Computed values

rev-vdW-DF2 predicts that the band of the Ir-C stretch of CH2 bonded to C and Ir (one mode per cell) at the reacting site before the step ZnEt* → Zn* + Et* (earlier: ZnEt2 dissociates at its bond to Et) on bare Ir(111) (1.0 nm² cell) has a mean length of the stretching bonds of 2.139 Å.